At the HSE06 hybrid DFT level, Ni2ZrTiO6 (space group R3) shows a computed band gap of 4.29 eV. As measured, unstrained VRu (CsCl type, Pm-3m) has a band gap of 0 eV (a metal, no gap). At the r2SCAN+rVV10 level, B2 VRu (space group Pm-3m) ((110)-plane biaxial strain: +3%, cell clamped out of plane) shows a computed band gap of 0.00 eV. According to PBE0, In3GaAlN5 (space group Cm) has a computed band gap of 2.17 eV. At the HSEsol+SOC level, K3H2F (space group Immm) (at 1.5 GPa) shows a computed band gap of 4.87 eV. According to GW (G₀W₀@r2SCAN), MgBe2Zn2Te5 (space group R3m) has a computed band gap of 2.94 eV. According to r2SCAN+rVV10, BiPTe2IBr (space group Pm) has a computed band gap of 0.58 eV. At the r2SCAN+rVV10 level, CuNi2AuN (space group P4/mmm) shows a computed band gap of 0.00 eV. According to HSE06 hybrid DFT, YGe3 (space group Pm-3m) has a computed band gap of 0.00 eV. According to r2SCAN meta-GGA, Nb4Mo3Pt (space group Pmmm) (under biaxial strain of +4.5% in the (001) plane) has a computed band gap of 0.00 eV. At the mBJ level, YBiO4 (space group C2/c) (in the LaBiO4 lattice) shows a computed band gap of 1.83 eV. According to mBJ, LiC (space group Immm) has a computed band gap of 4.26 eV. According to rVV10, vanadium disulfide (space group R3m) (under uniaxial strain of -1.2% in the [1-100] direction) has a computed band gap of 0.00 eV.